DFT results

clean TiN(100) surface, one impact of a neutral 5 eV F atom, normal incidence, impact line 1.08 Å from a top N atom and 1.12 Å from a Ti atom 0.2 Å below the top, slab at 0 K, at peak force on the projectile
functional: r²SCAN+rVV10 on r²SCAN geometries
remark: not checked against measurements; one trajectory, not a mean
potential energy (relative to the slab at rest and the projectile far away): 1.85 eV

clean GaAs (111)B substrate with the (2×2) surface structure, reaction SiH4(g) → SiH3* + H* (dissociative adsorption) at two atoms of one trimer (bare As and bare As), surface supercell of 1.66 nm²
functional: transition-state theory on rev-vdW-DF2//r²SCAN+rVV10
remark: r2SCAN+rVV10 missed its lab check on barriers; a lower path may exist
log10 of the rate of crossing the barrier in s⁻¹ (from the gas at 1 Torr, per free site, 400 °C): -9.4
log10 of the rate of crossing the barrier in s⁻¹ (from the gas at 1 Torr, per free site, 550 °C): -7.0
log10 of the rate of crossing the barrier in s⁻¹ (from the gas at 1 Torr, per free site, 700 °C): -5.3
log10 of the rate constant of crossing the barrier in s⁻¹ (from the adsorbed state, 400 °C): -2.2